Calculated properties

Q: What does RPBE//rev-vdW-DF2 give for H2 on Mo(321) with 10.8 preadsorbed O atoms per nm² (slab cell with a surface area of 1.11 nm²) (remark: the same calculation in rev-vdW-DF2 missed its lab check on clean surfaces; it may split as it lands; it binds differently on the clean surface)?
A: The change in adsorption energy from the clean surface (positive if weaker) is 0.04 eV.

Q: What does HSE06 hybrid DFT give for Te on Si's site in diamond cubic Si (Fd-3m) (charge +1, spin 1/2, about Td symmetry, nucleus: Si with 4 Si at 2.35 to 2.36 Å, 3.64 Å from the atom with the most spin, mean of 12 alike) (remark: probably depends on the cell's size; sensitive to the k-mesh)?
A: The net spin on the atom (in its Voronoi cell) is 0.008 electrons, the net s spin on the atom (in its PAW sphere) is 0.001 electrons and the net d spin on the atom (in its PAW sphere) is 0.001 electrons.